DFT-PBE run on AsNbPTa(100) surface in #44, t_film = 6.7 Å finished: surface energy = 2.3 J/m²
DFT (LDA) run on Sr in Im-3m, (110) surface, 6.6 Å film (remark: doubtful: it includes the strain energy of another functional's geometry) finished: surface energy = 0.4 J/m²
DFT-PBEsol run on tungsten diarsenide(100) surface in #12, t_film = 15.8 Å finished: surface energy = 1.4 J/m²
EAM (force field) run on Cu5Ni(010) surface in #12, t_film = 3.8 Å finished: surface energy = 2.4 J/m²
SevenNet-0 (machine-learned potential) run on FHfN(100) surface in #31, t_film = 6.6 Å finished: surface energy = 1.3 J/m²
PW91 run on lutetium fluoride(11-20) surface in #164, t_film = 5.8 Å (remark: doubtful: it includes the strain energy of another functional's geometry) finished: surface energy = 0.5 J/m²
DFT-r2SCAN run on akimotoite (MgSiO3) in R-3, (11-20) surface, 7.1 Å film (remark: doubtful: it includes the strain energy of another functional's geometry) finished: surface energy = 1.6 J/m²
DFT-PBEsol run on Al2Ga2GePd(11-20) surface in #160, t_film = 6.4 Å finished: surface energy = 0.9 J/m²